When ScGa2AlN4 in Cmmm (+2% biaxial strain in the (010) plane) is calculated with TPSS, the strain-induced change in total energy is 7.456 meV atom⁻¹ and the mean in-plane normal stress in the tension-positive convention is 6.118 GPa.

When monoclinic AuPS₂ in Pm, monoclinic (-1% biaxial strain parallel to (100)) is calculated with PET-MAD-S 1.6+D3(BJ) (machine-learned potential), the strain-induced change in total energy is 1.317 meV atom⁻¹ and the mean in-plane normal stress in the tension-positive convention is -0.975 GPa.

We ran SevenNet-0+D3(BJ) (machine-learned potential) on monoclinic ordered Sr₀.₅Ca₀.₅I₂ in P2/m, monoclinic (+1% biaxial strain parallel to (100)) and found that its strain-induced change in total energy is 0.713 meV atom⁻¹ and its mean in-plane normal stress in the tension-positive convention is 0.273 GPa.

We ran rev-vdW-DF2 on hexagonal SiC in P6̄m2, hexagonal (uniaxial strain ∥ [0001]: -2%) and found that its strain-induced change in total energy is 0.721 meV atom⁻¹ and its uniaxial stress (tension positive) is -0.705 GPa.

We ran r2SCAN+D3(BJ) on tetragonal Ba₂InO₃Br in P4/nmm, tetragonal (-1% biaxial strain parallel to (001)) and found that its strain-induced change in total energy is 1.984 meV atom⁻¹ and its mean in-plane normal stress in the tension-positive convention is -1.609 GPa.

We ran GFN1-xTB (tight binding) on GeSi3 in P-4m2 (+2.4% uniaxial strain along [100], other dimensions held) and found that its strain-induced change in total energy is 5.571 meV atom⁻¹ and its uniaxial stress (tension positive) is 3.201 GPa.

When trigonal SrCaNI in P3̄m1, trigonal (-1.5% biaxial strain parallel to (0001)) is calculated with r2SCAN+SOC, the strain-induced change in total energy is 4.433 meV atom⁻¹ and the mean in-plane normal stress in the tension-positive convention is -1.953 GPa.

We ran PET-OMAD-S+D3(BJ) (machine-learned potential) on YSc2InN4 in P4mm (+2.25% biaxial strain in the (001) plane, other dimensions held) and found that its strain-induced change in total energy is 16.57 meV atom⁻¹ and its mean in-plane normal stress in the tension-positive convention is 9.090 GPa.

When Sr6S5Se in C2/m (+2.25% biaxial strain in the (001) plane) is calculated with r2SCAN+D3(BJ)-ATM, the strain-induced change in total energy is 8.062 meV atom⁻¹ and the mean in-plane normal stress in the tension-positive convention is 2.018 GPa.

We ran r2SCAN+D3(BJ) on SnS2 in R-3m (+3% uniaxial strain along [1-100]) and found that its strain-induced change in total energy is 7.537 meV atom⁻¹ and its uniaxial stress (tension positive) is 3.452 GPa.

When Cs2PtF4Cl2 in I4/mmm (+2% uniaxial strain along [001]) is calculated with WC, the strain-induced change in total energy is 0.541 meV atom⁻¹ and the uniaxial stress (tension positive) is 0.395 GPa.

We ran PBEsol on AgGaGeSe4 in I-4 (-1.2% uniaxial strain along [100]) and found that its strain-induced change in total energy is 0.364 meV atom⁻¹ and its uniaxial stress (tension positive) is -0.397 GPa.

We ran MEAM (force field) on L12 TiAl3 in Pm-3m (-0.5% uniaxial strain along [110]) and found that its strain-induced change in total energy is 0.199 meV atom⁻¹ and its uniaxial stress (tension positive) is -0.781 GPa.

When tetragonal ordered Ge₀.₁₂₅Si₀.₈₇₅ in P4̄m2, tetragonal (uniaxial strain ∥ [001]: -4.5%) is calculated with r²SCAN, the strain-induced change in total energy is 16.66 meV atom⁻¹ and the uniaxial stress (tension positive) is -5.545 GPa.

We ran rVV10 on orthorhombic HgO (+1% biaxial strain parallel to (001)) and found that its strain-induced change in total energy is 0.870 meV atom⁻¹ and its mean in-plane normal stress in the tension-positive convention is 0.818 GPa.

We ran vdW-DF2 on indium nitride (InN) (sheared by +5.4% between the [11̄00] and [112̄0] axes) and found that its strain-induced change in total energy is 7.994 meV atom⁻¹ and its τ is 2.754 GPa.